Calculated properties

crystal, space group, system, method, remark, A_iso(⁶⁹Ga) [MHz], ⁶⁹Ga anisotropic hyperfine parameter b (A∥ = a + 2b) [MHz]
wurtzite GaN, P63mc, "B on Ga's site next to Li on Ga's site, charge -1, spin 1/2, about C1 symmetry, nucleus: Ga with 4 N at 1.93 to 2.00 Å, 4.38 Å from the atom with the most spin", r2SCAN on HSE06 geometries, the isotropic part lacks core polarization; in a test radical the isotropic part was over 25% off the all-electron value, 28.1, 7.63